Calculated properties

r²SCAN run on beta-Ga2O3 (C2/m), -2.4% uniaxial strain along [100] finished: longest Ga bond length in the first coordination shell = 2.082 Å, avg. transverse strain εT = 0.719 %
r²SCAN run on Ga3AlPSb3 (Cm), (010) plane strained biaxially by -1% finished: longest Ga bond length in the first coordination shell = 2.673 Å, strain perpendicular to the (010) plane = 0.581 %
r²SCAN run on InGa6As5Sb2 (Imm2), at p = 4.5 GPa finished: longest Ga bond length in the first coordination shell = 2.562 Å, (V − V0)/V0 = -5.972 %
r²SCAN run on Sc2GaP (Cmcm), (001) plane strained biaxially by +1% finished: longest Ga bond length in the first coordination shell = 3.173 Å, strain perpendicular to the (001) plane = -0.858 %
r²SCAN+D3(BJ) run on InGaSe2Te (Cm), (001) plane strained biaxially by -0.75% finished: longest Ga bond length in the first coordination shell = 2.635 Å, strain perpendicular to the (001) plane = 0.448 %
r²SCAN run on AlInGa2N2As2 (Pm), (001) plane strained biaxially by +1.5% finished: longest Ga bond length in the first coordination shell = 2.037 Å, strain perpendicular to the (001) plane = -1.073 %
r²SCAN run on Li2Ga (Cmcm) finished: longest Ga bond length in the first coordination shell = 3.155 Å
r²SCAN run on InGa3As2Sb2 (Amm2), at p = 6 GPa finished: longest Ga bond length in the first coordination shell = 2.570 Å, (V − V0)/V0 = -8.308 %
HSE06+D3 run on GaCl2I (P-1), at p = 0.5 GPa finished: longest Ga bond length in the first coordination shell = 2.136 Å, (V − V0)/V0 = -6.957 %
HSE run on Ga3AlPAs3 (Amm2), (001) plane strained biaxially by +0.75% finished: longest Ga bond length in the first coordination shell = 2.472 Å, strain perpendicular to the (001) plane = -0.663 %
HSE06+D3 run on GaBr2I (P-1) finished: longest Ga bond length in the first coordination shell = 2.284 Å
r²SCAN run on ScIrGa2 (Cmcm) finished: longest Ga bond length in the first coordination shell = 3.234 Å
r²SCAN run on ordered FeAl1.5Ga0.5 (C2), (001) plane strained biaxially by -0.5% finished: longest Ga bond length in the first coordination shell = 2.660 Å, strain perpendicular to the (001) plane = 0.235 %
r²SCAN run on ordered Ga0.5Al0.5P (C2/m), at p = 1 GPa finished: longest Ga bond length in the first coordination shell = 2.502 Å, (V − V0)/V0 = -1.204 %
HSE run on InGa2P2Sb (Imm2), -2.25% uniaxial strain parallel to [010] finished: longest Ga bond length in the first coordination shell = 2.584 Å, avg. transverse strain εT = 0.541 %
r²SCAN+D3(BJ) run on InGaO3 (Cmc2_1) finished: longest Ga bond length in the first coordination shell = 1.967 Å